dissociation of adsorbed SiClI<sub>2</sub> into SiClI* and I* on Si-terminated NbSi<sub>2</sub>(10-12) by rev-vdW-DF2 (remark: not checked against measurements) → ΔE<sub>r</sub> (each adsorbed species calculated separately) -0.51 eV